Simulation summary

crystal & system & theory & remark & sum of the two in-plane components of the infrared intensity per cell [km/mol] \\
\hline
a-SiO2 (4.1 OH/nm²) & band of the rock of CH3 bonded to N (mixed with the rock of CH3 bonded to C; rock of CH2 bonded to C and N; the lower in wavenumber of 2 such; 4 modes per cell) at the reacting site before the step (O)2Hf(NEtMe)2* + H2O → (O)2Hf(NEtMe)(OH)* + HNEtMe (earlier: Hf(NEtMe)4 binds at O-H and loses NEtMe as HNEtMe, then the grafted group loses NEtMe as HNEtMe to another O-H), supercell cross-section 1.5 nm² & DFT (PBEsol) & not checked against measurements; one small patch, and a learned potential made the glass; rough, from few k-points & 12 \\